| Crystal | System | Functional | Remark | Piezoelectric tensor component e33 [C/m²] | Piezoelectric tensor component e31 [C/m²] | Piezoelectric tensor component e32 [C/m²] | Piezoelectric tensor component e15 [C/m²] | Piezoelectric tensor component e24 [C/m²] |
|---|---|---|---|---|---|---|---|---|
| polar orthorhombic (Pca21) Hf0.5Zr0.5O2 with Al on 6.25% of the cation sites and Cl on 3.12% of the anion sites | stress-free, one quasi-random Hf15Zr15Al2O62Cl2 cell, single domain, axis 1 the long one and 3 along the polarization as counted from fluorite | r2SCAN meta-GGA | not checked against measurements | -1.87 | -3.08 | -2.14 | -0.56 | 0.41 |
| polar orthorhombic (Pca21) HfO2 with Ca on 3.12% of the cation sites, compensating vacancies on 1.56% of the O sites and uncompensated vacancies on 3.12% of the O sites | stress-free, one quasi-random Hf31CaO61 cell, single domain, axis 1 the long one and 3 along the polarization as counted from fluorite | DFT-LDA | not checked against measurements | -1.60 | -0.99 | -1.29 | -0.11 | 0.64 |